First-principles data

[DD-RSH-CAM] orthorhombic Sb₂Se₃ [Pnma], H atom occupying a Se lattice site (HSe), 4c site, 3-fold coordinated by antimony, average site–Sb distance 2.87 Å: H–Sb nearest-neighbour bond length for charge +1 = 1.75 angstrom, off-center displacement of H (charge state +1) = 0.89 angstrom, H–Sb nearest-neighbour bond length for charge -1 = 1.75 angstrom, off-center displacement of H (charge state -1) = 1.22 angstrom